According to transition-state theory on ωB97M-V//r2SCAN+rVV10, (cyclopentadienyl)tris(dimethylamido)hafnium adsorbed on a full inhibitor layer of trimethoxy(propyl)silane (bound by Si(nPr)(OMe)3 + H* → SiC5H13O2* + CH4O; 2.8 per nm²) on a-SiO₂ (4.1 OH/nm²) (1.45 nm² cell) (remark: not checked against measurements; one patch of a glass that a learned potential made; the slab has a lower form; with estimated vibrations) has a log10 of the rate constant of molecular desorption in s⁻¹ (150 °C) of 10.9 and a log10 of the rate constant of molecular desorption in s⁻¹ (250 °C) of 12.5. According to transition-state theory on optB88-vdW//r2SCAN+rVV10, tetrakis(dimethylamido)hafnium adsorbed on a full inhibitor layer of 1-hexyne (bound by BuCCH → C6H9* + ½ H2; 6.3 per nm²) on clean (0001) facet of Ru (1.57 nm² cell) (remark: not checked against measurements; with estimated vibrations) has a log10 of the rate constant of molecular desorption in s⁻¹ (150 °C) of 10.7 and a log10 of the rate constant of molecular desorption in s⁻¹ (250 °C) of 12.4. At the transition-state theory on optB88-vdW//r2SCAN+rVV10 level, tetrakis(ethylmethylamido)hafnium adsorbed on a full inhibitor layer of 3-hexyne (bound by hexyne → C6H9* + ½ H2; 2.7 per nm²) on clean (111) facet of Cu (1.48 nm² cell) (remark: not checked against measurements; with estimated vibrations) shows a log10 of the rate constant of molecular desorption in s⁻¹ (150 °C) of 9.5, a log10 of the rate constant of molecular desorption in s⁻¹ (250 °C) of 11.6 and a log10 of the rate constant of molecular desorption in s⁻¹ (350 °C) of 13.0. At the transition-state theory on rev-vdW-DF2//r2SCAN+rVV10 level, tetrakis(dimethylamido)hafnium adsorbed on a full inhibitor layer of bis(dimethylamino)dimethylsilane (bound by SiMe2(NMe2)2 → SiC4H12N* + C2H6N*; 1.3 per nm²) on clean (110) facet of W (1.48 nm² cell) (remark: not checked against measurements; with estimated vibrations) shows a log10 of the rate constant of molecular desorption in s⁻¹ (150 °C) of 12.8.